{"compound": "Cu2In2Se3S", "space_group": "#5", "system": "(0 0 1) facet", "method": "r²SCAN", "surface energy σ [J m-2]": 0.45}
{"compound": "Pb3MoO6", "space_group": "#62", "system": "(1 0 0) facet", "method": "r²SCAN", "surface energy σ [J m-2]": 0.22}
{"compound": "DyCu2BS4", "space_group": "#152", "system": "(10-11) facet", "method": "r²SCAN", "surface energy σ [J m-2]": 0.53}
{"compound": "Nd4Zn12PbSnGe4", "space_group": "#25", "system": "(0 1 1) facet", "method": "r²SCAN", "surface energy σ [J m-2]": 0.89}
{"compound": "LaLuSc2O6", "space_group": "#26", "system": "(0 0 1) facet", "method": "r²SCAN", "surface energy σ [J m-2]": 1.33}
{"compound": "orthorhombic ZnGeN2", "space_group": "Pna21", "system": "(110) surface", "method": "r2SCAN+rVV10", "remark": "may be polar", "surface energy σ [J m-2]": 2.18}
{"compound": "Cs4Cd2GeSiTe8", "space_group": "#9", "system": "(1 0 -1) facet", "method": "r2SCAN+rVV10", "surface energy σ [J m-2]": 0.23}
{"compound": "Li7MgCu4Ge4", "space_group": "#215", "system": "(2 1 1) facet", "method": "PBEsol", "surface energy σ [J m-2]": 1.09}
{"compound": "2H-MoSe2", "space_group": "#194", "system": "(0001) facet", "method": "r2SCAN+rVV10", "surface energy σ [J m-2]": 0.18}
{"compound": "Pt3Bi2S2", "space_group": "#199", "system": "(3 1 0) facet", "method": "r²SCAN", "surface energy σ [J m-2]": 0.70}
{"compound": "Ca2Rh3In", "space_group": "#194", "system": "(10-12) facet", "method": "r²SCAN", "surface energy σ [J m-2]": 1.12}
{"compound": "Sb4O4BrF3", "space_group": "#11", "system": "(1 0 0) facet", "method": "r2SCAN+rVV10", "surface energy σ [J m-2]": 0.31}
{"compound": "CaV2O6", "space_group": "Pmn21", "system": "(110) surface", "method": "r²SCAN", "surface energy σ [J m-2]": 0.46}
{"compound": "NaSrCu2Sb2", "space_group": "P-3m1", "system": "(0001) surface", "method": "r2SCAN+rVV10", "surface energy σ [J m-2]": 0.50}
{"compound": "CdP2", "space_group": "#98", "system": "(3 2 1) facet", "method": "r²SCAN", "surface energy σ [J m-2]": 0.72}
{"compound": "MgCd3Sb2As6", "space_group": "P1", "system": "(111) surface", "method": "r2SCAN+rVV10", "remark": "may be polar", "surface energy σ [J m-2]": 0.66}
{"compound": "K2HfReO6", "space_group": "#187", "system": "(10-10) facet", "method": "r2SCAN+rVV10", "remark": "may be polar", "surface energy σ [J m-2]": 0.82}
{"compound": "TiTaVC3", "space_group": "#156", "system": "(01-12) facet", "method": "r²SCAN", "surface energy σ [J m-2]": 1.61}
{"compound": "YMg4Zr3", "space_group": "#229", "system": "(3 1 0) facet", "method": "r²SCAN", "surface energy σ [J m-2]": 1.27}
{"compound": "Pb2Si3O6(TeO3)2", "space_group": "P213", "system": "(110) surface", "method": "r²SCAN", "surface energy σ [J m-2]": 0.77}
{"compound": "Cu3Ta7O19", "space_group": "#2", "system": "(0 1 -1) facet", "method": "r2SCAN+U", "surface energy σ [J m-2]": 1.15}
{"compound": "HfGeBr4Cl2", "space_group": "#8", "system": "(1 1 0) facet", "method": "r²SCAN", "surface energy σ [J m-2]": 0.02}
{"compound": "Sr3Mg2CdZn3Sb6", "space_group": "P3m1", "system": "(01-16) surface", "method": "r²SCAN", "remark": "perhaps lowered by a distortion", "surface energy σ [J m-2]": 0.50}
{"compound": "PbTi3O7", "space_group": "#11", "system": "(0 0 1) facet", "method": "r²SCAN", "surface energy σ [J m-2]": 0.53}